Calculated properties

DFT (LDA) gives V4ZnGeC2(11-20) in No. 187 (7.3 Å thick layer) a near-Fermi-level density of states (DOS, window half-width ≈ 0.2 eV) of 0.867 states/eV per atom. r²SCAN+D3(BJ) predicts that La2Zn4GaAl3 in No. 115 has a near-Fermi-level density of states (DOS, window half-width ≈ 0.4 eV) of 0.281 states/eV per atom. optB88-vdW gives the (110) surface of ScHfIr2 in P4/mmm (6.6 Å film) a near-Fermi-level density of states (DOS, window half-width ≈ 0.2 eV) of 0.625 states/eV per atom. DFT-PBEsol gives MnCo2Ga3 in No. 123 a magnetization M of 0.39 μ_B/atom. DFT-PBEsol predicts that a neutral Sb-on-Zr antisite (11-fold site) in Zr6SiSb2 in P31m (27-atom cell) (remark: doubtful: the average over energy may be far from the value at the Fermi level itself, and can even change the other way) has a near-Fermi-level density of states (DOS, window half-width ≈ 0.4 eV) of 0.598 states/eV per atom. HSE03 predicts that a (110)-cut slab of Y3Pt2Ni (~12 Å thick ({110} of the parent cubic lattice)) has a computed bandgap of 0.00 eV. DFT-PBEsol gives a neutral platinum antisite on the tantalum site (Pt_{Ta}) in Ta2RuPt in No. 139 (32-atom simulation cell, with respect to the elemental phases) an E_form of -0.35 eV. MACE-MPA-0 (machine-learned potential) predicts that Zn5S2SeTe2(100) in No. 119 (6.1 Å thick layer) has a γ_surf of 0.28 J/m^2.